First-principles data

According to r2SCAN, a Ga atom (bonded to 6 O; 3.72 Å from the defect) at an O vacancy (charge +2; the missing O was bonded to 2 In, 1 Ga and 1 Zn; nearest metals Ga at 2.2 Å, Zn at 2.4 Å, In at 2.4 Å, In at 3.0 Å and Zn at 3.4 Å) in am-InGaZnO$_{4}$ (remark: such values missed their lab check; a learned potential made the glass) has a ⁷¹Ga quadrupolar coupling constant C_Q of 14.9 MHz and a quadrupolar asymmetry parameter η$_{Q}$ of 0.41.